Simulation summary

compound & space group & method & distance to the next valence band [eV] \\
\hline
triclinic C$_{14}$H$_{13}$N$_3$O$_4$S$_2$ & No. 2 & r2SCAN+rVV10 & 0.03 \\
orthorhombic AgLa$_2$TlS$_4$ & No. 63 & r2SCAN+rVV10 & 0.04 \\
monoclinic NbS$_4$ & No. 15 & r2SCAN+rVV10 & 0.77 \\
TlUO3F & P21/m & r2SCAN & 0.35 \\
monoclinic C$_6$H$_4$Cu$_2$N$_4$S$_2$ & No. 14 & r2SCAN+rVV10 & 0.00 \\
trigonal Hf$_2$PbBa$_3$O$_9$ & No. 164 & r2SCAN & 0.00 \\
monoclinic C$_9$H$_{18}$N$_4$O$_5$ & No. 4 & r2SCAN+rVV10 & 0.00 \\
MgAl2(PO4)2(OH)2·8H2O & P-1 & r2SCAN & 0.17 \\